DFT results

BHfRu3 [Pm-3m] by r²SCAN => N(EF) including spin-orbit coupling 0.41 per eV per atom, E_coh (SOC) 6.62 eV/atom